{"compound": "Cu2NiMn", "space_group": "I-4m2, No. 119", "system": "(100)-oriented surface, 5.4 Å thick", "method": "r2SCAN meta-GGA", "mean distance to the nearest neighbour [Å]": 2.484, "distance between the film's outermost nuclei [Å]": 3.820, "shortest distance between two atoms [Å]": 2.426}